Calculated properties

reaction Rh(CH2CHCHCH2)(Cp)* + H* → Rh(CH2CHCHCH2)* + CpH* on Rh(111) precovered with 12.7 H per nm², slab area 1.57 × 10⁻¹⁴ cm² per cell | r2SCAN+rVV10//rev-vdW-DF2 (remark: the same calculation in rev-vdW-DF2 missed its lab check on clean surfaces' barriers; the clean surface's value is doubtful; the barrier may be too low, as DFT didn't follow the whole path; the slab's lower magnetic state isn't used; the clean surface's cell may differ in width) | change in transition-state energy from the clean surface, with both energies relative to the gas 0.14 eV
substitutional Re on the Ta site in amorphous Ta₅₀N₃₂O₁₈, mean of the per-site values | r²SCAN (remark: a learned potential made the glass) | Re Bader charge 0.22 e | volume assigned to rhenium by Bader partitioning of the charge density 16.6 Å³ | magnetic moment of the rhenium atom, m(Re) 0 μB | nearest-neighbor distance of Re 2.04 Å
zinc-blende BP (space group F-43m), Pd on B's site | G0W0@r2SCAN + r2SCAN relaxation energies (remark: less sure for a partly filled d or f shell; not converged with the cell's size; not checked against measurements) | (0/+) donor level above the valence band 0.75 eV | acceptor ionization energy (-/0) 1.63 eV
aqueous-phase rupture of the Si–O linkage by HF in gallium silicate modeled as the cluster Si(OH)₃-OGa(OH)₂(H₂O), associative attack at 1 molar etchant, with 3 more water molecules included explicitly | LC-ωPBE-D3(BJ)/SMD//B3LYP-D4 (remark: this method missed its lab check; the metal has fewer neighbors than in many solids, so may react far more easily than its film; the metal may hold too few waters; forms with a further bridge, which can be much lower, were left out) | Gibbs free energy barrier at 25 °C (largest rise from the reactants or any preceding minimum) 45.3 kJ mol⁻¹ | log10 of the reaction rate per bond in 1/s from the Eyring equation at 25 °C with 1 M etchant 4.9
loss of one H atom from adsorbed CHOH to the surface, forming HCO* and H*, on Si-terminated Mo₅Si₃(110) | rev-vdW-DF2 (remark: not checked against measurements) | surface reaction energy ΔE, each adsorbate in its own cell -0.72 eV
amorphous SiO2 with 4.1 Si-CH3 per nm², C atom (in C12H28HfO4; bonded to 3 H and C; one of 8 alike) of reacted Hf(OiPr)4 (split into C9H21HfO3 (on O) and C3H7O (on Si)), coverage 0.34 per nm² | HSE06 ΔSCF on r2SCAN+rVV10 geometries (remark: not checked against measurements; one small patch, and a learned potential made the glass; other products may be lower) | core-level C 1s binding-energy shift (relative to C bonded to 3 H and C in gaseous Hf(OiPr)4) -0.25 eV
the product complex of the gas-phase ligand exchange MoOCl3 + Al(C2H5)3 → MoO(C2H5)Cl2 + Al(C2H5)2Cl, doublet | PBE0-D3(BJ)//ωB97X-D3(BJ) (remark: not checked against measurements) | enthalpy at 298 K with respect to the infinitely separated reactants -198.3 kJ mol⁻¹
RhSi (space group Pnma, No. 62), Zn replacing Si, chemical potentials bounded by the elemental phases or spontaneous vacancy formation, competing compounds not considered | optB86b-vdW on r2SCAN geometries (remark: not checked against measurements) | defect formation energy of dissolved Zn, Rh-rich chemical potentials, bulk Zn reference -0.19 eV | defect formation energy of dissolved Zn, Si-rich chemical potentials, bulk Zn reference 1.37 eV
AlN, Be–Mg defect pair (Be_Al–Mg_Al), charge -1, spin 1/2, about Cs symmetry, nucleus: Mg with 4 N at 1.98 to 2.20 Å, part of the defect, 2.2 Å from the atom with the most spin | r2SCAN on HSE06 geometries (remark: the isotropic part lacks core polarization) | A_iso(²⁵Mg) 4.00 MHz | anisotropic ²⁵Mg hyperfine coupling constant b (A∥ = a + 2b) -2.10 MHz
short-circuited TiN(111)/Hf₀.₅Zr₀.₅O₂(001)/TiN(111) capacitor with a polar Pca2_1 film and Ti-terminated electrodes, film: 8 cation layers of ordered alloy, electrodes: rock-salt TiN strained to film, model: abrupt and single-domain, P reference: cubic fluorite, top interface: 1/2 F added per outermost cation, P direction: away from top | TASK on r2SCAN+rVV10 geometries (remark: not checked against measurements) | internal electric field along the film normal (positive along the polarization) -2.0 MV/cm
Ta-terminated (0001) face of θ-TaN, ordered monolayer of the amine C6H7N (R-NH2 → RNH2*, R = phenyl) | BEEF-vdW on rev-vdW-DF2 geometries (remark: not checked against measurements; the uncoated surface has a lower, rebuilt form; a small difference, which magnifies errors; at one density or more, a ring has leant over, and binds through its carbons) | energy change per molecule added on taking the packing density from 3.36 to 3.84 per nm² (negative if energy is released) 1.3 eV | energy change per molecule added on taking the packing density from 3.84 to 4.48 per nm² (negative if energy is released) -0.9 eV
cleavage of the Sn–O bond of Sn(OH)₃–OSi(OH)₃, a molecular model of tin silicate, by HF together with H₃O⁺ in water, via initial addition of the incoming ligand to the metal, 1 M etchant as a preformed complex, 3 added explicit waters | ωB97M-V/C-PCM//B3LYP-D4 (remark: this method missed its lab check; the metal has fewer neighbors than in many solids, so may react far more easily than its film; the metal may hold too few waters; ωB97M-V's barriers on metals are below measured ones; forms with a further bridge, which can be much lower, were left out) | Gibbs free energy barrier at 25 °C (largest rise from the reactants or any preceding minimum) 63.0 kJ mol⁻¹ | log10 of the reaction rate per bond in 1/s from the Eyring equation at 25 °C with the preassociated etchant complex at 1 M 1.8